First-principles data

r2SCAN run on kesterite Cu2ZnSnSe4 in I-4, +1.5% biaxial strain in the (110) plane finished: strain energy Es = 3.648 meV per atom, average in-plane stress (σxx + σyy)/2 (tensile > 0) = 1.701 GPa
r²SCAN+D3(BJ) run on C8H6S2 in P21/c, -0.75% uniaxial strain along [001] finished: strain energy Es = 0.005 meV per atom, uniaxial stress (tension positive) = -0.015 GPa
SevenNet-0 (machine-learned potential) run on ordered W0.5Mo0.5O3, ultrathin sheet, under an in-plane biaxial strain of -1% finished: strain energy Es = 2.390 meV per atom, average in-plane stress (tensile positive) = -2.151 N/m
PBEsol run on GeSb2Te4 in R-3m, +4.5% biaxial strain in the (0001) plane, other dimensions held (remark: doubtful) finished: strain energy Es = 37.60 meV per atom